{"compound": "beta-magnesium molybdate", "method": "G0W0 from r2SCAN", "calculated minimum direct gap minus fundamental gap from G0W0, excluding exciton binding [eV]": 0.05}
{"compound": "Na2PdP2S6", "space_group": "C2/m", "method": "G0W0 from r2SCAN", "calculated minimum direct gap minus fundamental gap from G0W0, excluding exciton binding [eV]": 0.30}
{"compound": "Al3F13In2K2", "space_group": "P-1, no. 2", "method": "G0W0 from r2SCAN", "calculated minimum direct gap minus fundamental gap from G0W0, excluding exciton binding [eV]": 0.10}
{"compound": "Cs2LiO4V", "space_group": "Cmc2_1, no. 36", "method": "G0W0 from r2SCAN", "calculated minimum direct gap minus fundamental gap from G0W0, excluding exciton binding [eV]": 0.08}